Computed values

With DFT (r2SCAN), we obtain for Mo<sub>Nb</sub> in Ba<sub>2</sub>LaNbO<sub>6</sub> (#148) (1 in every 4 substituted) a substitution energy E<sub>sub</sub> of 3.3 eV. With DFT (PBEsol), we obtain for Sc<sub>4</sub>FeCo<sub>3</sub> (#139) a lowest optical-branch frequency at the BZ center (negative for an imaginary mode) of 143.7 1/cm. With DFT (r2SCAN), we obtain for a neutral Ca vacancy defect in cubic Ca3TlN (No. 221) (40 atoms per supercell, pure elements as reference) a defect formation enthalpy ΔH<sub>f</sub> of 2.9 eV. Calculations on NaZrS<sub>2</sub>(11-20) (#166) (slab thickness = 5.4 Å) with optB88-vdW yield a WF of 3.7 eV. Calculations on Au<sub>In</sub> in Nb<sub>3</sub>In (#223) (Au doping level: 25%) with r2SCAN+SOC yield a DOS near E<sub>F</sub> (about ±0.4 eV) of 1.179 states/eV per atom. With HSEsol, we obtain for the (10-11) surface of La2CuAl6Si4 (R-3m) (7.2 Å film) a computed energy gap of 0.0 eV. Calculations on Mn<sub>3</sub>P (#82) with DFT (r2SCAN) yield a DOS near E<sub>F</sub> (about ±0.4 eV) of 0.581 states/eV per atom, a DOS spin polarization near E<sub>F</sub> of -19.65 % and a maximum local spin moment of 3.425 μB. Calculations on La3ScAl4O12 (Im-3m) with hybrid DFT (HSE06) (remark: doubtful: it includes the strain energy of another functional's geometry) yield an enthalpy of mixing ΔH<sub>mix</sub> from the Pm-3m end members LaAlO<sub>3</sub> and ScAlO<sub>3</sub> of 12.37 meV atom⁻¹. Calculations on a two-dimensional crystal of HfTe<sub>2</sub> (#166) (1L) with rev-vdW-DF2 yield a DOS near E<sub>F</sub> (about ±0.2 eV) of 0.299 states/eV per atom. Calculations on Fe13Ge3 (Pm-3m) with DFT (PBEsol) yield a DOS near E<sub>F</sub> (about ±0.4 eV) of 0.976 states/eV per atom, a DOS spin polarization near E<sub>F</sub> of -1.19 % and a maximum local spin moment of 2.478 μB. Calculations on Te<sub>Po</sub> in Rb<sub>2</sub>PoBr<sub>6</sub> (#225) (1 in every 4 substituted) with DD-RSH-CAM yield a computed widest gap in the density of states around E<sub>F</sub> of 3.898 eV and a computed E<sub>LUMO</sub> − E<sub>HOMO</sub> of 3.898 eV. Calculations on Sc<sub>2</sub>Ag<sub>2</sub>SnS<sub>6</sub> (#12) with DFT (PBEsol) yield a lowest optical-branch frequency at the BZ center (negative for an imaginary mode) of 44.67 1/cm. Calculations on the (10-10) surface of TaFeGe (P-62m) (5.4 Å film) with DFT (PBEsol) yield a DOS near E<sub>F</sub> (about ±0.2 eV) of 0.786 states/eV per atom, a DOS spin polarization near E<sub>F</sub> of -20.71 % and a maximum local spin moment of 2.184 μB. With DFT (LDA), we obtain for neutral V<sub>C</sub> in Y<sub>4</sub>C<sub>2</sub>Te (#11) (calculated in a cell of 28 atoms) a DOS near E<sub>F</sub> (about ±0.4 eV) of 0.616 states/eV per atom. With PET-OMat-S (machine-learned potential), we obtain for TiWCu (P4/nmm) an E<sub>f</sub> of -0.1 eV/atom. With DFT (PBEsol), we obtain for a (001) surface slab of ScNiAl<sub>2</sub> (approx. thickness 13 Å, Ga instead of the outermost Al) (remark: doubtful: the average over energy may be far from the value at the Fermi level itself, and can even change the other way) a DOS near E<sub>F</sub> (about ±0.2 eV) of 0.595 states/eV per atom. Calculations on CoNi(10-11) (#164) (slab thickness = 8.2 Å) with DFT (PBEsol) yield a DOS near E<sub>F</sub> (about ±0.2 eV) of 1.287 states/eV per atom, a DOS spin polarization near E<sub>F</sub> of -75.48 % and a maximum local spin moment of 1.808 μB. With DFT (LDA), we obtain for BiSbS<sub>3</sub> (#12) an average volume per atom of 23 A^3/atom. With DFT (PBEsol), we obtain for MoIr<sub>2</sub>Co(100) (#139) (slab thickness = 3.8 Å) a computed energy gap of 0.0 eV. With DFT (r2SCAN), we obtain for neutral V<sub>Cu</sub> in Pd<sub>5</sub>Cu<sub>2</sub>Sb (#12) (32-site supercell, all Δμ = 0 relative to the elemental phases) a defect formation enthalpy ΔH<sub>f</sub> of 1.1 eV. With DFT (r2SCAN), we obtain for Cu<sub>Hg</sub> in Cd<sub>3</sub>HgS<sub>3</sub>Se (#8) (1 in every 4 substituted) a cell parameter a of 15.46 Å, a b-axis length of 4.168 Å, a lattice parameter c of 7.224 Å, an average distance from the dopant site to its 4 nearest neighbors of 2.358 Å and a lattice volume change on a per-atom basis of -2.380 %. Calculations on Mn<sub>2</sub>Ga<sub>2</sub>Sn(0001) (#164) (slab thickness = 5.0 Å) with optPBE-vdW yield a net spin moment of 1.4 μB/atom. With BEEF-vdW, we obtain for Heusler ZrNi<sub>2</sub>Ga(110) (#225) (slab thickness = 6.4 Å) (remark: doubtful) a DOS near E<sub>F</sub> (about ±0.2 eV) of 0.594 states/eV per atom. Calculations on I<sub>Se</sub> (site 1 of 7) in a sheet of In<sub>2</sub>Ga<sub>6</sub>Se<sub>7</sub>S (1 in every 14 substituted) with DFT (r2SCAN) yield a substitution energy E<sub>sub</sub> of 1.7 eV.